Simulation summary

Calculations on the reaction Si-C + H2 → Si-H + H-C of one molecule with one Si-C bond in hydrogenated amorphous silicon carbonitride (SiCN:H) with 39% H (modelled as Si36N22C28H54) (at one 1.92 Å bond picked as typical, with the attacked Si bonded to 2 N and 2 C, and the leaving C to 4 Si at angles of 98°, 106° and 108° to the bond) with transition-state theory on r2SCAN+rVV10 (remark: not checked against measurements; the glass is a bond-switching model; other bonds change too; no tunnelling or back reaction) yield a log₁₀(k0/s⁻¹) at 25 °C, with the zero-point term absorbed into the prefactor k0 of 8.9, a log10 of the first-order rate constant in s⁻¹ at 400 °C for a molecule adjacent to the bond of -17.1, a reaction rate per bond at 400 °C in equilibrium with a gas reservoir at 1 bar (log10 of the value in s⁻¹) of -19.8, a log₁₀(k0/s⁻¹) at 400 °C, with the zero-point term absorbed into the prefactor k0 of 9.2, a log10 of the first-order rate constant in s⁻¹ at 900 °C for a molecule adjacent to the bond of -6.0 and a reaction rate per bond at 900 °C in equilibrium with a gas reservoir at 1 bar (log10 of the value in s⁻¹) of -8.7.